First-principles data

Crystal & Symmetry & System & Functional & Remark & Result \\
\hline
Al1 Gd3 Mn1 S7 & P63 & - & PBE+U & - & highest spin moment of any atom 6.870 μ_B \\
Ga1 Li2 Pt1 & F-43m & - & PBEsol & - & density of states N(E) averaged over approximately EF ± 0.2 eV 0.338 states/eV per atom; average Fermi velocity 8.666 10⁵ m/s; unscreened plasma energy averaged over polarisation directions 7.386 eV; product of resistivity and electron mean free path, averaged over directions 8.605 10⁻¹⁶ Ω m² \\
Mo1 O6 Te1 & P4mm & - & PBEsol & doubtful & computed Eg (direct) 1.354 eV \\
Cu3Au-type ZrIr3 & - & - & revPBE & - & density of states N(E) averaged over approximately EF ± 0.2 eV 0.720 states/eV per atom; average Fermi velocity 4.920 10⁵ m/s; polycrystalline shear modulus in the Voigt-Reuss-Hill approximation 148.5 GPa; Hill-averaged Young's modulus 374.4 GPa; elastic constant C11 393.2 GPa; elastic constant C12 194.4 GPa \\
ZrWO5 & Pmn21 & - & LDA & doubtful & mh* (harmonic average over directions) 2.535 m0 \\
Li2 O6 Ta1 V1 & R-3 & with the lattice vectors of Li2TaAsO6 & r²SCAN+rVV10 & - & computed band gap 1.66 eV \\
Pb2HfNbO6 & P4mm & - & PBE & - & ρ 9.135 g/cm³; mean NN distance 2.148 angstrom; lattice parameter along the a axis 5.864 angstrom; unit-cell edge length c 4.133 angstrom; average Nb-site bond length (first coordination sphere) 1.974 angstrom \\
S2 Se1 Te1 Zn4 & P3m1 & ordered P3m1 structure with 10% unlike-atom pairs & HSE06@PBE & - & computed band gap 1.05 eV \\
Na5InS4 & P21/m & +0.75% biaxial strain in the (010) plane & PBEsol & - & me* 0.27 m0 \\
O5 Sn1 W1 & Pmc21 & +2% axial strain in the [001] direction & r²SCAN & - & atomic volume 16.0 Å³/atom \\
O4 V1 W1 & P21/c & - & PBE & - & formation enthalpy -2.14 eV atom⁻¹ \\
Ni4TiSnO8 & F-43m & - & PBEsol & not the ground state & min. optical phonon freq. at Γ (imag. as negative) 140.8 1/cm \\
C2 Hf3 Mo3 N4 & P-3m1 & under 20 GPa & SevenNet-0 (machine-learned potential) & - & atomic volume 10.6 Å³/atom \\
Pd4 Y3 & R-3 & under 2 GPa & PET-OMAD-S (machine-learned potential) & - & atomic volume 19.5 Å³/atom \\
MnFe2PtNi12 & R-3m & - & PBE & - & magnetization M 1.01 μB per atom \\
platinum & - & - & LDA & - & density of states N(E) averaged over approximately EF ± 0.2 eV 1.783 states/eV per atom; average Fermi velocity 4.327 10⁵ m/s \\